Calculated properties

Compound	Space group	Case	Functional	Remark	Result
amorphous GaZnO_x (Ga/Zn = 1/2)	-	O atom (bonded to 2 Ga and 1 Zn at 1.82 to 1.95 Å), sample 6, generated by quenching, no defect introduced	LAK on r2SCAN geometries	such values missed their lab check; a learned potential made the glass	nuclear quadrupole coupling constant C_Q of ¹⁷O 4.48 MHz
the reaction HfF3* → HfF2* + F* on Hf/N-terminated HfN(100)	-	-	rev-vdW-DF2	this method puts whole depositions too far uphill	reaction energy at infinite separation of the adsorbed species 0.22 eV
Hf(CH2)(CH3)Cp2 adsorbed on Si-terminated HfSi(210) (axes b < c < a)	-	-	r2SCAN+rVV10//rev-vdW-DF2	the same calculation in rev-vdW-DF2 missed its lab check	formation energy w.r.t. Hf(s) + CH<sub>4</sub>(g) + H<sub>2</sub>(g) 10.67 eV
(111) surface of iridium with 25% of its fcc hollows occupied by oxygen in a 2×2 superstructure	-	Cl atom (in Cl3MoO; bonded to Mo; one of 2 alike) of reacted MoOCl4 (split into Cl3MoO (on Ir and O) and Cl (on Ir)), at a coverage of 0.98/nm²	PBEsol ΔSCF on r2SCAN+rVV10 geometries	not checked against measurements; other products may be lower	Cl 2p3/2 BE shift (after adding the work function of the surface without adsorbates, reference: Cl attached to Mo in MoOCl<sub>4</sub> vapor) -2.16 eV
aluminum antimonide (AlSb)	F-43m	PKA on the Sb sublattice, one simulation of a primary knock-on atom with 4 bonds to aluminum, 0 K cell of 144 atoms, launched with 13.1 eV roughly 3° off [111] and 68° from head-on toward a bonded neighbor, launch line passing 2.3 Å from the aluminum atom 4.6 Å ahead	RPBE on r2SCAN geometries	not checked against measurements	excess potential energy ΔE<sub>pot</sub> over the pristine lattice at the trajectory's highest-energy snapshot 9.86 eV
alpha-quartz silica	P3<sub>2</sub>21	H<sub>i</sub>-Zr<sub>Si</sub> pair, ground-state configuration in each charge state	DD-r2SCAN	not checked against measurements	relaxation volume (charge state +1, electron reservoir at the VBM) 18.1 Å3; relaxation volume in charge state +1 with the Fermi level at the conduction band minimum 38.8 Å3; sensitivity of the defect formation energy to biaxial tensile strain in the (001) plane, charge state +1, electron chemical potential at the VBM -73 meV/%; rate of change of the formation energy with uniaxial-stress tensile strain along [100], q = +1, Fermi energy at the valence band edge, lowest value over orientations -79 meV/%; formation energy change per unit tensile strain under [100] uniaxial stress, highest value over orientations, q = +1, E<sub>F</sub> at the valence band maximum 31 meV/%
reaction Ru(cymene)(chd)* → Ru(cyclo[CH2CHCHCHCHCH])(cymene)* + H* on Ru(10-15) precovered with 5.9 O per nm²	-	1.69 nm² cell, chd: 1,3-cyclohexadiene, cymene: p-cymene	optB88-vdW//rev-vdW-DF2	the same calculation in rev-vdW-DF2 missed its lab check on clean surfaces' barriers; the barrier may be far too high, as the path may not begin at the reactant's lowest pose; the layer rearranges into a higher form than its reference, and a lower one may exist; the search may have missed a lower arrangement of the layer	E<sub>TS</sub> relative to the gas-phase reactant -2.60 eV
α-alumina	-	Mg<sub>Al</sub>-C<sub>Al</sub> pair, charge +2, spin 1, about C1 symmetry, nucleus: C with 3 O at 1.29 to 1.30 Å, part of the defect, 2.83 Å from the atom with the most spin	HSE06	-	smallest-magnitude principal value of the ¹³C hyperfine tensor -0.38 MHz; ¹³C hyperfine tensor eigenvalue with the second-largest absolute value -0.88 MHz; ¹³C hyperfine tensor eigenvalue with the largest absolute value 1.05 MHz; core spin-polarisation contribution to the ¹³C Fermi contact term -0.10 MHz
Mo(110), with half a layer of O in threefold hollows (2×1)	-	Cl atom (bonded to Hf, and to 2 Mo of the surface) of intact adsorbed HfCp2Cl2, coverage 0.89 per nm²	r2SCAN+rVV10	-	internuclear distance of the chlorine-hafnium bond 2.78 Å; shortest Cl–Mo bond length to the surface 2.66 Å; maximum Cl–Mo bond distance to the substrate 2.72 Å; vertical distance above the highest heavy atom of the adsorbate-free surface 1.2 Å
zirconium silicate (ZrSiO<sub>4</sub>)	I4<sub>1</sub>/amd	diffusion of interstitial Au, path: the lowest for long-range travel along one line, charge -1	HSE06	not checked against measurements	migration energy 0.40 eV
zinc-blende ZnSe	F-43m	Au on Zn's site, net spin 2 μB at charge +1 and 1 μB at charge 0	DD-r2SCAN	-	(1+/0) charge transition level above the VBM 0.28 eV; (1+/0) charge transition level below the CBM 2.53 eV
Sc-doped polar orthorhombic ZrO<sub>2</sub> (Pca2₁) with Sc on 12.5% of cation sites and charge-compensating vacancies on 3.12% of O sites	-	coherent with the (111) plane of the polar phase at 0% biaxial strain, in its own most stable orientation, one SQS supercell (Zr<sub>28</sub>Sc<sub>4</sub>O<sub>62</sub>)	PBEsol	not checked against measurements; the polar phase is strongly distorted; the best-oriented polar phase is strongly distorted	relative energy with respect to the ferroelectric Pca2_1 film 0.0 meV per formula unit
the reaction CFO* → CF* + O* on Pt(111)	-	-	optB88-vdW//rev-vdW-DF2	the same calculation in rev-vdW-DF2 missed its lab check	reaction barrier measured from the adsorbed reactant 2.37 eV
β-Si<sub>3</sub>N<sub>4</sub>(0001) slab terminated by 6.0 NH<sub>2</sub> and 6.0 NH per square nanometer of surface	-	F atom (in ClF, which has no bond to the surface; bonded to Cl; accepting an H bond from N) of reacted ClF3 (split into ClF2 (with no bond to the surface) and F (on N)), at a coverage of 0.67/nm²	HSE06 ΔSCF on r2SCAN+rVV10 geometries	not checked against measurements; other products may be lower; less sure, as electrons probably drifted into a level that the hole pulls down	F 1s core-level shift vs. the mean of the 3 F atoms bonded to Cl in gas-phase ClF<sub>3</sub> -4.71 eV
m-zirconia	-	Nb<sub>Zr</sub>-C<sub>O</sub> pair, ground-state configuration in each charge state	DD-r2SCAN	not checked against measurements	lowest eigenvalue of the elastic dipole tensor in charge state -1, with the Fermi level at the VBM (positive for lattice expansion) -1.3 eV; second-largest principal value of the elastic dipole tensor P<sub>ij</sub> at q = -1 with the Fermi level at the valence band edge (positive sign for expansion) 1.6 eV; largest principal elastic dipole component, q = -1, Fermi level referenced to and set at the VBM (positive sign for lattice dilation) 5.3 eV
NbN (100) surface, bare before adsorption, with 5.2 × 10¹⁴ H atoms/cm² adsorbed	-	removal of one surface atom as NH3(g), 0.78 nm² supercell	r2SCAN+rVV10	not checked against measurements; a rebuilt layer, which a real surface needn't reach; an upper bound	energy of removal at the most favourable site found, using surface ligands where any are needed 1.63 eV